Task: estimate the HISS result for a (010)-oriented surface of ScNbO4 (scandium niobate) in C2/c, #15 (t_film = 10.5 Å) (remark: doubtful: the cells may differ in a second way, such as a distortion that only some of them made, so their differences needn't come from the stated change).
Answer: E_vac − E_CBM 2.45 eV